{"compound": "gold", "space_group": "Fm-3m", "system": "Be substituting for Au at the (111) coherent twin boundary, ΔE = E(site) − E(bulk site)", "method": "RPBE on rescaled r2SCAN geometries (VASP)", "remark": "not checked against measurements; a lower structure may be missing", "site energy ΔE in a hexagonal (ABA) stacking environment, 0.0 Å from the central plane of the planar defect [eV]": 0.005, "relative energy of the site with local cubic stacking at a distance of 2.4 Å from the middle of the fault [eV]": -0.002}
{"compound": "silicon carbide", "space_group": "P63mc", "system": "substitutional S on the C site at the (4,4) quadruple Shockley stacking fault on the (0001) plane, polytype 4H, Zhdanov indices listed towards the silicon face, defect charge 0, with respect to its h site in the unfaulted crystal", "method": "PBEsol on rescaled r2SCAN geometries (VASP)", "remark": "not checked against measurements; the charge may not stay on the guest; a lower structure may be missing", "relative energy of the site with local hexagonal stacking 0.9 Å from the fault midplane on the cation-face side [eV]": -0.678, "site energy at 1.6 Å from the fault center toward the anion face (cubic stacking) [eV]": -0.659, "segregation energy in a cubic-stacked layer 3.5 Å from the fault centre towards the cation face [eV]": -0.906}
{"compound": "aluminum nitride", "space_group": "F-43m", "system": "interstitial Li atom at an intrinsic stacking fault (ISF) on (111), charge state +1, relative to its most stable bulk site on the lower-energy side of the polar fault", "method": "r2SCAN (VASP)", "remark": "not checked against measurements; uncertain by about 0.02 eV from the potential step across the fault", "site energy at 13.5 Å from the fault center toward the cation face, next to 4 Al and 6 N [eV]": 1.559, "relative defect energy ΔE at a site neighbouring 4 N, 13.6 Å from the fault mid-plane on the anion-face side [eV]": 0.520}
{"compound": "scandium trialuminide", "space_group": "Pm-3m", "system": "Ta substituting for Al at the (111) coherent twin boundary, mirror twin, relative to the corresponding bulk site", "method": "PBEsol on rescaled r2SCAN geometries (VASP)", "remark": "not checked against measurements", "segregation energy at a site with 8 aluminum and 4 scandium neighbours, 0.0 Å from the fault centre [eV]": -0.024, "segregation energy at a site with 8 aluminum and 4 scandium neighbours, 2.3 Å from the fault centre [eV]": -0.072}